Relaxed structures from a DFT study of a free-standing (011) film of 8 cation layers cut from polar orthorhombic (Pca21) Hf0.5Zr0.5O2; polar axis c, Hf and Zr in alternate planes, 1×2 cell, with 3 × (F⁻ added on the positive face and O replaced by F on the negative face) per 75 Å² cell

They can include metastable forms, forms that only their symmetry keeps from distorting, and reference structures, such as a clean host or a free molecule. Many lattices were held, and may come from another functional. Learned potentials proposed many of the starting structures, and made any amorphous part.

A film (6 F, 16 Hf, 61 O and 16 Zr atoms), relaxed in r2SCAN+rVV10:
99
Lattice="5.2481 0 0 0.0364 14.2837 0 0 0 30.1" pbc="T T F"
F 0.317 7.01 7.022
F 4.806 12.614 7.941
O 4.048 1.664 8.624
O 3.984 8.93 8.59
F 1.895 13.246 8.641
O 1.313 1.82 8.742
Hf 0.109 0.17 8.934
Hf 0.135 7.436 8.882
O 1.222 9.236 8.912
Zr 4.991 10.665 8.881
Zr 5.243 3.432 9.248
O 3.449 4.299 9.18
O 0.783 5.337 9.193
O 3.219 10.992 9.82
O 3.844 7.001 10.227
Hf 2.74 1.717 10.29
O 3.928 14.085 10.33
Hf 2.754 8.92 10.392
O 0.579 11.555 10.434
Zr 2.44 5.406 10.512
O 1.34 7.352 10.619
O 1.165 0.215 10.7
Zr 2.398 12.605 10.737
O 1.602 3.367 10.941
O 4.455 2.648 10.98
O 4.59 9.171 11.402
O 3.954 5.14 12.065
O 1.958 9.762 12.077
Zr 5.039 7.088 12.224
O 3.834 12.331 12.216
Zr 4.978 14.276 12.334
O 1.269 5.481 12.4
Hf 0.16 10.747 12.426
O 3.112 0.992 12.453
Hf 0.131 3.669 12.543
O 1.298 12.679 12.542
O 3.169 7.364 13.028
O 0.566 1.608 13.167
O 0.492 8.129 13.788
O 3.866 3.378 13.924
O 3.967 10.519 13.947
Hf 2.793 5.336 14.011
Zr 2.408 8.881 14.146
Hf 2.758 12.373 14.079
Zr 2.412 1.82 14.209
O 1.354 3.739 14.251
O 1.258 10.847 14.264
O 4.507 13.577 14.296
O 4.712 5.723 14.626
O 1.932 14.069 14.891
O 2.076 6.68 15.299
O 3.882 8.715 15.724
O 3.851 1.653 15.774
Zr 5.065 10.57 15.823
Hf 0.117 0.094 15.949
Zr 4.996 3.597 15.858
Hf 0.187 7.124 15.876
O 3.221 11.677 16.047
O 1.187 1.968 16.076
O 1.308 9.069 16.066
O 3.098 4.325 16.231
O 0.591 12.311 16.601
O 0.534 5.109 16.967
O 3.927 14.094 17.442
O 3.956 6.914 17.479
Hf 2.796 8.824 17.54
Hf 2.728 1.766 17.599
Zr 2.382 12.5 17.67
O 1.289 0.134 17.789
Zr 2.397 5.318 17.789
O 1.343 7.283 17.859
O 4.55 9.952 17.874
O 4.494 2.823 17.976
O 1.9 10.445 18.466
O 1.891 3.361 18.611
Zr 5.085 7.022 19.219
O 3.819 12.278 19.251
Zr 5.016 14.136 19.258
O 3.167 0.914 19.532
O 3.326 8.212 19.537
O 3.83 5.294 19.605
Hf 0.084 10.707 19.622
O 1.185 12.584 19.576
Hf 0.042 3.559 19.702
O 1.121 5.5 19.885
O 0.531 1.497 20.116
O 0.608 8.664 20.21
Hf 2.682 12.358 21.019
O 3.744 3.151 21.055
Zr 2.437 9.045 21.063
O 3.872 10.522 21.133
Zr 2.263 1.597 21.161
Hf 2.637 4.853 21.294
F 4.567 13.406 21.272
O 1.398 10.81 21.383
O 1.254 3.46 21.512
F 2.493 7.144 21.877
O 2.179 14.061 21.948
F 3.31 5.069 23.078

A film (6 F, 16 Hf, 61 O and 16 Zr atoms), relaxed in r2SCAN+rVV10:
99
Lattice="5.2481 0 0 0.0364 14.2837 0 0 0 31" pbc="T T F"
F 5.023 3.775 6.976
F 0.501 14.086 7.537
F 4.41 6.039 8.278
Zr 5.083 3.744 8.869
O 4.017 1.858 8.998
O 1.234 2.253 9.23
Hf 0.176 0.437 9.304
O 3.99 8.782 9.405
O 1.285 8.86 9.465
Hf 0.057 7.205 9.64
O 3.518 11.538 9.727
O 0.995 5.262 9.793
O 0.812 12.483 9.798
Zr 5.241 10.531 9.876
O 3.54 4.052 10.203
Hf 2.801 2.032 10.638
O 3.945 14.247 10.735
O 1.401 0.415 11.024
Hf 2.723 8.773 11.014
Zr 2.466 12.629 10.969
O 3.911 6.859 11.103
Zr 2.357 5.267 11.371
O 1.251 7.246 11.421
O 1.619 10.54 11.543
O 4.401 9.877 11.64
O 1.64 3.337 11.828
O 4.291 2.145 12.076
Zr 5.019 0.128 12.574
O 3.982 12.379 12.669
O 1.263 12.769 12.892
O 3.838 5.021 12.99
Zr 5.012 7.023 13.051
Hf 0.175 10.864 13.093
Hf 0.133 3.451 13.235
O 1.216 5.41 13.24
O 3.192 8.092 13.191
O 0.827 1.47 13.737
O 0.617 8.767 13.761
O 3.466 0.272 13.892
Hf 2.809 12.573 14.432
O 3.887 10.548 14.552
O 3.954 3.218 14.838
Hf 2.754 5.167 14.826
Zr 2.418 8.924 14.844
O 1.406 10.962 14.806
Zr 2.402 1.623 15.042
O 1.32 3.6 15.049
O 4.498 6.377 15.052
O 1.875 6.892 15.555
O 1.724 13.89 15.557
O 4.338 12.706 15.76
Zr 5.025 10.684 16.361
O 3.905 8.705 16.464
O 3.849 1.337 16.624
Zr 5.044 3.357 16.696
Hf 0.147 7.154 16.723
O 1.193 9.092 16.709
O 1.235 1.751 16.858
O 3.256 4.586 16.854
Hf 0.173 14.06 16.855
O 0.611 5.129 17.378
O 0.875 12.07 17.401
O 3.538 10.809 17.756
Hf 2.746 8.881 18.29
Hf 2.747 1.532 18.431
O 3.906 6.983 18.359
O 3.964 13.763 18.395
Zr 2.391 5.327 18.531
O 1.352 7.28 18.577
O 1.337 14.204 18.64
O 4.491 2.694 18.655
Zr 2.397 12.208 18.727
O 1.87 3.278 19.133
O 1.533 10.23 19.274
O 3.973 9.011 20.009
O 3.937 5.032 20.075
Zr 4.968 7.027 20.219
Zr 5.08 13.939 20.18
O 3.901 11.995 20.301
O 3.271 0.844 20.358
Hf 0.118 3.454 20.41
O 1.193 5.427 20.51
O 1.306 12.437 20.552
O 0.642 1.383 20.831
Hf 0.169 10.426 20.835
O 0.924 8.407 21.246
O 3.532 6.954 21.694
O 3.842 3.121 21.818
Hf 2.758 4.87 21.886
Zr 2.338 1.557 21.97
O 1.344 3.418 22.122
Hf 2.793 12.223 22.054
Zr 2.714 8.836 22.221
F 4.662 13.365 22.197
O 1.529 10.659 22.332
O 4.006 10.45 22.376
O 2.261 14.032 22.79
F 2.877 5.235 23.75
F 2.438 8.351 24.024
